Relaxed structures from a DFT study of interstitial Na at the Si core of the Frank partial of vacancy type in SiC (P63mc)

They can include metastable forms and reference structures, such as a clean host or a free molecule. Learned potentials proposed many of the starting structures, and made any amorphous part.

The defect in the dipole's cell (C360NaSi360, net moment 1 μB), relaxed in r2SCAN:
721
Lattice="15.9459 -19.0004 0.0069 16.0182 19.0004 0.1043 0 0 12.3107" pbc="T T T"
Si 19.47 -8.436 0.046
C 14.193 -6.486 0.048
C 19.475 -6.55 0.067
Si 15.978 -5.929 0.064
Si 21.227 -5.871 0.068
C 16.025 -4.059 0.098
C 21.236 -4.007 0.084
C 10.707 -3.706 0.065
Si 17.787 -3.437 0.101
Si 12.546 -3.335 0.099
C 17.865 -1.566 0.134
Si 16.126 -0.934 0.148
Si 21.325 -0.908 0.121
C 8.988 2.865 0.117
C 19.489 3.421 0.139
Si 10.733 3.745 0.15
Si 21.249 3.983 0.129
Si 16.031 4.056 0.142
C 10.689 5.604 0.113
Si 7.119 5.745 0.065
C 21.277 5.848 0.101
C 16.011 5.93 0.117
Si 12.459 6.373 0.115
Si 17.772 6.569 0.108
C 7.127 7.653 0.064
C 12.469 8.252 0.094
C 17.77 8.462 0.088
Si 10.66 8.678 0.085
Si 15.994 9.075 0.088
C 10.663 10.561 0.065
C 12.688 -1.51 0.179
Si 10.978 -0.869 0.23
C 16.116 0.93 0.175
C 21.25 0.916 0.24
Si 19.524 1.55 0.186
Si 14.384 1.55 0.196
C 14.291 3.41 0.155
C 11.04 0.919 0.288
Si 9.221 1.024 0.395
Si 6.357 0.231 1.223
C 4.495 -0.357 1.348
C 7.997 -3.317 1.406
C 2.631 -2.902 1.448
Si 4.46 -2.305 1.42
Si 0.801 0.326 1.433
C 25.269 0.463 1.433
C 16.79 -16.75 1.475
C 18.621 -14.199 1.521
C 13.24 -14.027 1.507
Si 15.038 -13.481 1.517
Si 20.409 -13.518 1.548
C 15.045 -11.565 1.544
C 9.732 -11.095 1.522
Si 13.288 -10.817 1.538
C 7.945 -8.385 1.503
Si 11.513 -8.144 1.539
C 6.165 -5.674 1.478
Si 7.97 -5.223 1.463
Si 25.453 -3.023 1.548
Si 24.144 -1.091 1.496
Si 27.236 0.609 1.474
C 6.351 2.286 1.479
Si 2.67 2.88 1.472
C 20.402 -11.589 1.573
Si 18.609 -10.996 1.561
C 18.597 -9.096 1.579
C 13.266 -8.927 1.555
C 23.923 -8.749 1.601
Si 16.828 -8.456 1.575
Si 22.114 -8.311 1.594
C 16.84 -6.567 1.6
C 22.11 -6.443 1.606
C 11.518 -6.263 1.556
Si 18.605 -5.938 1.609
Si 13.337 -5.83 1.589
Si 23.854 -5.724 1.598
C 18.639 -4.066 1.634
C 13.394 -3.981 1.633
C 23.813 -3.904 1.593
Si 15.178 -3.417 1.642
Si 20.386 -3.406 1.632
Si 9.816 -3.01 1.607
C 29.133 -2.952 1.564
C 30.908 -0.303 1.552
C 27.378 2.553 1.57
Si 29.204 3.044 1.584
Si 8.039 3.308 1.63
Si 23.878 3.799 1.587
C 8.03 5.218 1.617
C 23.934 5.648 1.598
Si 25.754 6.008 1.609
Si 9.778 6.096 1.644
Si 20.417 6.504 1.638
C 9.797 7.98 1.627
Si 7.982 8.372 1.605
C 15.124 8.421 1.631
C 20.419 8.389 1.62
Si 23.994 8.724 1.612
Si 13.331 8.938 1.629
Si 18.657 9.074 1.623
C 13.32 10.839 1.608
C 18.643 10.975 1.606
Si 11.511 11.293 1.603
Si 22.203 11.415 1.603
Si 16.861 11.63 1.605
C 11.496 13.212 1.592
C 16.843 13.554 1.586
Si 13.226 14.068 1.581
Si 18.642 14.173 1.579
Si 14.993 16.757 1.56
C 15.272 -1.553 1.687
C 20.481 -1.548 1.664
Si 13.546 -0.914 1.716
Si 18.721 -0.936 1.676
C 13.563 0.927 1.746
C 18.679 0.927 1.718
Si 16.949 1.562 1.712
C 11.678 3.322 1.701
C 16.892 3.439 1.684
C 22.094 3.355 1.67
Si 13.409 3.989 1.69
Si 18.641 4.054 1.676
C 13.372 5.841 1.658
C 18.641 5.93 1.65
Si 15.127 6.534 1.652
C 9.948 -1.178 1.799
Si 11.825 1.507 1.801
Si 22.162 1.501 1.808
C 8.762 -0.068 2.043
C 7.282 -0.56 2.611
Si 7.181 -2.51 2.901
Si 3.572 0.307 2.921
Si 24.437 1.29 2.941
C 14.056 -16.676 3.016
Si 15.885 -16.088 3.021
Si 8.846 -7.848 3.042
C 8.831 -5.948 3.019
Si 5.314 -4.948 3.009
C 5.346 -3.003 2.97
C 1.726 -0.324 2.962
C 3.591 2.238 3.002
Si 5.407 2.908 3.027
C 15.921 -14.166 3.051
Si 17.718 -13.552 3.064
Si 12.387 -13.288 3.051
C 17.72 -11.634 3.094
C 12.386 -11.377 3.073
Si 15.945 -10.965 3.088
Si 21.264 -10.887 3.121
Si 10.638 -10.565 3.064
C 15.935 -9.071 3.108
C 21.25 -8.999 3.128
C 10.6 -8.674 3.072
Si 14.177 -8.363 3.101
Si 19.471 -8.436 3.124
Si 24.796 -8.044 3.141
C 14.193 -6.486 3.126
C 19.476 -6.548 3.145
C 24.794 -6.17 3.139
Si 15.978 -5.929 3.142
Si 21.229 -5.869 3.148
Si 10.659 -5.57 3.094
Si 26.516 -5.276 3.137
C 10.707 -3.706 3.142
Si 22.976 -3.317 3.141
C 26.478 -3.338 3.129
Si 28.244 -2.403 3.116
C 23.152 -1.419 3.125
Na 26.047 -1.046 3.067
C 28.122 -0.206 3.079
Si 29.992 0.375 3.094
C 24.706 3.107 3.111
Si 26.543 3.34 3.125
C 5.385 4.872 3.08
C 26.607 5.256 3.146
Si 7.119 5.746 3.143
Si 23.076 6.328 3.146
C 7.127 7.653 3.141
C 23.078 8.204 3.15
C 10.662 10.562 3.144
C 21.304 10.846 3.144
C 15.977 10.979 3.147
Si 14.178 11.545 3.144
Si 19.54 11.585 3.142
C 14.151 13.488 3.128
C 19.529 13.506 3.122
Si 15.934 14.185 3.123
C 15.911 16.116 3.104
Si 17.736 16.752 3.09
C 16.026 -4.059 3.176
C 21.243 -4.002 3.166
Si 17.788 -3.437 3.179
Si 12.546 -3.335 3.176
C 17.866 -1.566 3.213
Si 16.127 -0.934 3.226
Si 21.34 -0.907 3.207
C 8.988 2.865 3.195
C 14.292 3.41 3.233
C 19.49 3.42 3.217
Si 10.733 3.745 3.228
Si 21.25 3.981 3.207
Si 16.031 4.055 3.22
C 10.689 5.605 3.191
C 21.277 5.847 3.178
C 16.011 5.93 3.194
Si 12.458 6.373 3.193
Si 17.772 6.569 3.186
C 12.468 8.253 3.172
C 17.77 8.462 3.166
Si 10.66 8.679 3.163
Si 21.322 8.954 3.156
Si 15.994 9.075 3.166
C 12.688 -1.51 3.257
Si 10.978 -0.869 3.308
C 16.117 0.93 3.254
C 21.247 0.915 3.315
Si 19.523 1.548 3.263
Si 14.384 1.55 3.274
C 11.04 0.919 3.366
Si 9.221 1.024 3.473
Si 6.357 0.231 4.301
C 4.495 -0.357 4.426
Si 7.97 -5.223 4.54
C 7.997 -3.317 4.484
C 2.631 -2.902 4.527
Si 4.46 -2.305 4.498
Si 0.801 0.327 4.513
C 25.278 0.479 4.542
C 16.79 -16.75 4.553
C 18.622 -14.199 4.599
C 13.241 -14.026 4.586
Si 15.039 -13.48 4.595
Si 20.409 -13.518 4.626
C 15.045 -11.564 4.622
C 9.732 -11.094 4.6
Si 18.609 -10.995 4.639
Si 13.288 -10.817 4.616
C 13.266 -8.926 4.633
C 7.945 -8.385 4.581
Si 11.513 -8.144 4.617
C 11.518 -6.263 4.634
C 6.165 -5.674 4.555
C 30.909 -0.303 4.634
C 6.351 2.286 4.557
Si 2.67 2.88 4.55
Si 14.993 16.757 4.646
C 20.402 -11.589 4.651
C 18.597 -9.096 4.657
C 23.923 -8.749 4.678
Si 16.828 -8.455 4.654
Si 22.115 -8.309 4.672
C 16.84 -6.567 4.678
C 22.111 -6.441 4.685
Si 18.605 -5.937 4.687
Si 13.337 -5.83 4.667
Si 23.857 -5.72 4.681
C 18.639 -4.065 4.712
C 13.394 -3.981 4.711
C 23.821 -3.898 4.684
Si 15.178 -3.417 4.72
Si 20.387 -3.405 4.713
Si 9.816 -3.01 4.685
Si 25.46 -3.004 4.712
C 29.133 -2.952 4.67
C 20.483 -1.547 4.744
Si 24.151 -1.075 4.708
Si 27.241 0.61 4.656
C 27.38 2.555 4.664
Si 29.205 3.046 4.666
Si 8.039 3.308 4.708
C 22.096 3.353 4.748
Si 23.879 3.799 4.669
C 8.03 5.218 4.694
C 23.935 5.648 4.678
C 13.372 5.841 4.736
C 18.641 5.93 4.728
Si 25.755 6.008 4.689
Si 9.778 6.096 4.722
Si 15.127 6.534 4.73
Si 20.418 6.504 4.716
C 9.797 7.981 4.705
Si 7.982 8.372 4.683
C 15.124 8.422 4.709
C 20.419 8.389 4.698
Si 23.994 8.724 4.69
Si 13.33 8.938 4.707
Si 18.657 9.074 4.701
C 13.32 10.839 4.687
C 18.643 10.975 4.684
Si 11.511 11.294 4.681
Si 22.203 11.415 4.681
Si 16.861 11.63 4.683
C 11.496 13.214 4.67
C 16.843 13.554 4.665
Si 13.226 14.069 4.67
Si 18.642 14.173 4.657
C 15.273 -1.553 4.764
Si 13.546 -0.914 4.793
Si 18.723 -0.935 4.754
C 13.563 0.927 4.824
C 18.682 0.927 4.797
Si 16.95 1.561 4.79
C 11.678 3.322 4.778
C 16.893 3.438 4.761
Si 13.409 3.989 4.767
Si 18.641 4.053 4.753
C 9.948 -1.178 4.876
Si 11.825 1.507 4.879
Si 22.172 1.497 4.879
C 8.762 -0.068 5.121
C 7.282 -0.56 5.688
C 5.346 -3.003 6.047
Si 7.181 -2.51 5.978
C 1.726 -0.324 6.04
Si 3.572 0.306 5.999
Si 24.472 1.278 6.034
C 14.051 -16.685 6.095
Si 15.882 -16.093 6.099
C 15.919 -14.169 6.129
Si 17.717 -13.554 6.142
Si 12.386 -13.29 6.13
Si 10.637 -10.565 6.142
C 10.6 -8.674 6.15
Si 8.846 -7.848 6.12
C 8.831 -5.948 6.097
Si 5.314 -4.948 6.087
C 3.591 2.238 6.08
Si 5.407 2.908 6.105
C 17.719 -11.635 6.171
C 12.386 -11.378 6.151
Si 15.944 -10.966 6.166
Si 21.264 -10.886 6.199
C 15.935 -9.072 6.186
C 21.251 -8.998 6.206
Si 14.177 -8.363 6.179
Si 19.471 -8.436 6.203
Si 24.798 -8.044 6.219
C 14.193 -6.486 6.203
C 19.476 -6.549 6.223
C 24.799 -6.172 6.217
Si 15.978 -5.929 6.22
Si 21.229 -5.87 6.228
Si 10.659 -5.57 6.172
Si 26.522 -5.274 6.22
C 21.24 -4.005 6.247
C 10.707 -3.706 6.22
Si 22.971 -3.326 6.231
C 26.492 -3.342 6.218
Si 28.163 -2.331 6.194
C 23.125 -1.433 6.234
C 28.092 -0.255 6.165
Si 29.981 0.362 6.176
C 24.705 3.104 6.192
Si 26.544 3.341 6.213
C 5.385 4.871 6.157
C 26.606 5.258 6.226
Si 7.119 5.746 6.221
Si 23.076 6.328 6.224
C 7.127 7.653 6.219
C 23.078 8.205 6.228
C 17.77 8.462 6.243
Si 10.66 8.679 6.241
Si 21.322 8.954 6.233
Si 15.994 9.075 6.244
C 10.663 10.562 6.221
C 21.304 10.846 6.222
C 15.976 10.979 6.225
Si 14.178 11.546 6.224
Si 19.54 11.585 6.22
C 14.152 13.487 6.21
C 19.529 13.506 6.2
Si 15.934 14.185 6.202
C 15.911 16.116 6.185
Si 17.735 16.751 6.17
C 16.025 -4.059 6.253
Si 17.788 -3.437 6.257
Si 12.546 -3.335 6.254
C 17.866 -1.565 6.29
C 12.687 -1.51 6.334
Si 16.127 -0.934 6.304
Si 21.331 -0.907 6.295
C 16.117 0.93 6.332
Si 19.529 1.549 6.341
C 8.988 2.865 6.273
C 14.292 3.41 6.31
C 19.49 3.421 6.294
Si 10.733 3.745 6.305
Si 21.251 3.981 6.285
Si 16.031 4.056 6.298
C 10.689 5.604 6.268
C 21.278 5.846 6.256
C 16.011 5.93 6.272
Si 12.458 6.373 6.27
Si 17.772 6.569 6.264
C 12.468 8.252 6.25
Si 10.978 -0.869 6.385
C 11.04 0.919 6.443
C 21.257 0.917 6.394
Si 14.384 1.55 6.352
Si 9.221 1.024 6.55
Si 6.357 0.231 7.379
C 4.496 -0.357 7.504
C 16.789 -16.751 7.631
C 6.165 -5.674 7.633
Si 7.97 -5.223 7.618
C 7.997 -3.317 7.562
C 2.631 -2.902 7.605
Si 4.46 -2.306 7.576
Si 0.798 0.325 7.591
C 25.284 0.457 7.593
C 6.351 2.285 7.635
Si 2.669 2.879 7.628
C 18.621 -14.199 7.677
C 13.237 -14.033 7.663
Si 15.035 -13.485 7.673
Si 20.408 -13.518 7.703
C 15.044 -11.567 7.699
C 20.402 -11.589 7.729
C 9.732 -11.094 7.678
Si 18.608 -10.996 7.717
Si 13.287 -10.818 7.694
C 18.597 -9.097 7.735
C 13.265 -8.927 7.71
Si 16.828 -8.456 7.731
C 7.945 -8.385 7.658
Si 22.117 -8.309 7.75
Si 11.513 -8.144 7.695
C 11.517 -6.263 7.711
Si 13.336 -5.83 7.744
C 29.112 -2.933 7.733
Si 24.223 -1.09 7.73
C 30.906 -0.304 7.712
Si 27.196 0.534 7.687
C 27.373 2.527 7.735
Si 29.192 3.031 7.743
Si 23.878 3.799 7.747
C 11.498 13.211 7.749
C 16.844 13.554 7.743
Si 13.219 14.085 7.743
Si 18.642 14.173 7.735
Si 14.978 16.757 7.721
C 23.924 -8.749 7.756
C 16.84 -6.567 7.756
C 22.115 -6.441 7.763
Si 18.605 -5.938 7.765
Si 23.863 -5.716 7.758
C 18.638 -4.066 7.791
C 13.394 -3.982 7.788
C 23.84 -3.897 7.759
Si 15.177 -3.417 7.797
Si 20.385 -3.405 7.792
Si 9.816 -3.01 7.762
Si 25.488 -2.973 7.757
C 15.271 -1.553 7.841
C 20.476 -1.547 7.826
Si 18.72 -0.935 7.834
Si 8.039 3.308 7.786
C 16.893 3.439 7.839
C 22.095 3.355 7.827
Si 13.409 3.989 7.845
Si 18.642 4.053 7.831
C 8.03 5.218 7.772
C 23.934 5.649 7.755
C 13.372 5.841 7.813
C 18.641 5.93 7.805
Si 25.754 6.008 7.767
Si 9.778 6.096 7.799
Si 15.127 6.534 7.808
Si 20.418 6.504 7.793
C 9.797 7.98 7.782
Si 7.982 8.372 7.76
C 15.124 8.421 7.787
C 20.419 8.389 7.776
Si 23.994 8.724 7.768
Si 13.331 8.938 7.785
Si 18.657 9.074 7.778
C 13.32 10.838 7.765
C 18.643 10.975 7.762
Si 11.512 11.294 7.759
Si 22.203 11.415 7.758
Si 16.861 11.631 7.761
Si 13.545 -0.914 7.87
C 13.563 0.927 7.902
C 18.684 0.927 7.875
Si 16.952 1.562 7.868
C 11.678 3.322 7.856
C 9.948 -1.178 7.954
Si 11.825 1.507 7.956
Si 22.177 1.501 7.963
C 8.763 -0.068 8.199
C 7.282 -0.56 8.766
C 5.347 -3.003 9.125
Si 7.181 -2.51 9.056
C 1.725 -0.324 9.117
Si 3.571 0.306 9.076
Si 24.472 1.27 9.082
C 14.047 -16.69 9.172
Si 15.878 -16.096 9.176
C 15.917 -14.171 9.207
Si 17.715 -13.555 9.22
Si 12.384 -13.293 9.206
C 17.718 -11.636 9.249
C 12.385 -11.38 9.229
Si 15.943 -10.968 9.243
Si 10.637 -10.565 9.219
C 10.6 -8.674 9.228
Si 8.846 -7.848 9.197
C 8.831 -5.948 9.175
Si 10.659 -5.57 9.25
Si 5.314 -4.948 9.164
C 28.075 -0.269 9.232
Si 29.969 0.358 9.249
C 3.59 2.238 9.158
Si 5.407 2.908 9.182
C 5.385 4.871 9.235
Si 17.732 16.751 9.246
Si 21.264 -10.887 9.276
C 15.934 -9.073 9.263
C 21.251 -8.998 9.283
Si 14.177 -8.364 9.256
Si 19.471 -8.436 9.28
Si 24.799 -8.045 9.296
C 14.192 -6.487 9.281
C 19.477 -6.548 9.3
C 24.8 -6.174 9.295
Si 15.977 -5.929 9.297
Si 21.231 -5.868 9.304
Si 26.521 -5.269 9.293
C 16.023 -4.059 9.331
C 21.245 -4.003 9.321
C 10.707 -3.706 9.298
Si 17.785 -3.437 9.334
Si 12.546 -3.335 9.332
Si 22.983 -3.318 9.295
C 26.491 -3.338 9.288
Si 28.159 -2.329 9.27
C 23.147 -1.425 9.279
C 24.704 3.097 9.267
Si 26.544 3.329 9.28
C 26.605 5.253 9.301
C 10.689 5.604 9.346
Si 7.119 5.745 9.298
C 21.277 5.847 9.334
C 16.011 5.929 9.35
Si 23.075 6.328 9.302
Si 12.459 6.373 9.348
Si 17.772 6.569 9.341
C 7.127 7.653 9.297
C 23.077 8.205 9.305
C 12.469 8.251 9.328
C 17.769 8.462 9.321
Si 10.661 8.678 9.318
Si 21.322 8.954 9.311
Si 15.993 9.076 9.322
C 10.663 10.56 9.299
C 21.305 10.846 9.299
C 15.976 10.98 9.303
Si 14.177 11.549 9.299
Si 19.54 11.585 9.297
C 14.149 13.493 9.283
C 19.53 13.506 9.277
Si 15.932 14.187 9.278
C 15.906 16.116 9.26
C 17.861 -1.566 9.367
C 12.688 -1.51 9.412
Si 16.124 -0.934 9.381
Si 21.346 -0.908 9.364
C 16.117 0.93 9.408
Si 19.531 1.548 9.419
Si 14.384 1.55 9.429
C 8.988 2.865 9.35
C 14.292 3.41 9.388
C 19.49 3.42 9.372
Si 10.733 3.745 9.383
Si 21.25 3.982 9.362
Si 16.031 4.056 9.375
Si 10.978 -0.869 9.463
C 11.04 0.919 9.521
C 21.26 0.917 9.474
Si 9.221 1.024 9.628
Si 6.357 0.231 10.456
C 7.997 -3.317 10.639
C 4.496 -0.357 10.581
C 16.788 -16.752 10.708
C 13.237 -14.034 10.74
Si 15.034 -13.485 10.75
C 7.945 -8.385 10.736
C 6.165 -5.674 10.711
Si 7.97 -5.223 10.696
C 2.631 -2.902 10.681
Si 4.46 -2.306 10.653
Si 0.798 0.325 10.666
C 25.274 0.459 10.664
Si 27.191 0.534 10.747
C 6.351 2.285 10.712
Si 2.669 2.879 10.705
C 18.621 -14.2 10.754
Si 20.408 -13.519 10.781
C 15.043 -11.567 10.777
C 20.402 -11.589 10.806
C 9.731 -11.094 10.754
Si 18.608 -10.996 10.794
Si 13.287 -10.819 10.771
C 18.597 -9.097 10.812
C 13.265 -8.927 10.788
C 23.924 -8.75 10.833
Si 16.828 -8.456 10.808
Si 22.116 -8.309 10.827
Si 11.513 -8.144 10.772
C 16.84 -6.568 10.833
C 22.115 -6.441 10.84
C 11.517 -6.263 10.789
Si 18.604 -5.938 10.841
Si 13.336 -5.83 10.822
Si 23.862 -5.717 10.832
C 23.838 -3.898 10.831
Si 9.816 -3.01 10.84
Si 25.487 -2.975 10.823
C 29.111 -2.933 10.812
Si 24.221 -1.092 10.783
C 30.905 -0.305 10.785
C 27.371 2.526 10.81
Si 29.191 3.031 10.818
Si 23.878 3.796 10.821
C 8.03 5.218 10.85
C 23.934 5.647 10.832
Si 25.754 6.008 10.841
Si 7.982 8.371 10.838
Si 23.994 8.724 10.845
C 13.321 10.838 10.841
C 18.643 10.975 10.839
Si 11.512 11.293 10.834
Si 22.203 11.415 10.836
Si 16.861 11.631 10.837
C 11.498 13.209 10.822
C 16.844 13.554 10.819
Si 13.219 14.085 10.819
Si 18.641 14.173 10.812
Si 14.977 16.757 10.797
C 18.636 -4.066 10.866
C 13.394 -3.982 10.866
Si 15.177 -3.417 10.875
Si 20.383 -3.406 10.862
C 15.271 -1.553 10.92
C 20.473 -1.548 10.892
Si 13.546 -0.914 10.949
Si 18.717 -0.935 10.906
Si 16.95 1.562 10.944
Si 8.039 3.308 10.863
C 11.678 3.322 10.933
C 16.893 3.439 10.916
C 22.093 3.356 10.905
Si 13.409 3.989 10.923
Si 18.641 4.053 10.908
C 13.372 5.841 10.891
C 18.641 5.931 10.883
Si 9.778 6.096 10.877
Si 15.127 6.534 10.885
Si 20.417 6.504 10.871
C 9.797 7.98 10.86
C 15.124 8.421 10.864
C 20.419 8.389 10.853
Si 13.331 8.937 10.862
Si 18.657 9.075 10.856
C 9.948 -1.178 11.032
C 13.563 0.927 10.979
C 18.681 0.927 10.951
Si 11.825 1.507 11.034
Si 22.17 1.502 11.046
C 8.763 -0.068 11.276
C 7.282 -0.56 11.844
Si 7.181 -2.51 12.134
C 14.05 -16.686 12.248
Si 5.314 -4.948 12.242
C 5.346 -3.003 12.202
C 1.726 -0.324 12.194
Si 3.571 0.306 12.153
Si 24.464 1.274 12.154
C 3.59 2.238 12.235
Si 15.881 -16.094 12.253
C 15.918 -14.169 12.284
Si 17.716 -13.554 12.297
Si 12.385 -13.29 12.282
C 17.719 -11.636 12.326
C 12.386 -11.378 12.306
Si 15.944 -10.967 12.32
Si 10.637 -10.566 12.296
C 15.935 -9.072 12.34
C 10.6 -8.675 12.305
Si 14.177 -8.363 12.333
Si 8.846 -7.848 12.275
C 8.831 -5.948 12.253
Si 10.659 -5.57 12.327
Si 28.161 -2.333 12.345
C 23.116 -1.434 12.321
C 28.085 -0.257 12.299
Si 29.979 0.361 12.321
Si 5.407 2.908 12.26
C 24.704 3.099 12.344
Si 26.542 3.341 12.348
C 5.385 4.871 12.312
C 15.911 16.116 12.334
Si 17.735 16.751 12.321
Si 21.264 -10.887 12.353
C 21.25 -8.999 12.36
Si 24.798 -8.046 12.373
C 24.798 -6.173 12.372
Si 26.523 -5.279 12.365
Si 22.966 -3.328 12.357
C 26.492 -3.348 12.354
C 26.605 5.257 12.377
Si 23.075 6.328 12.378
C 23.077 8.204 12.383
Si 21.322 8.954 12.389
C 21.304 10.846 12.377
C 15.977 10.979 12.38
Si 14.178 11.546 12.375
Si 19.54 11.585 12.375
C 14.152 13.487 12.357
C 19.529 13.506 12.355
Si 15.934 14.185 12.354
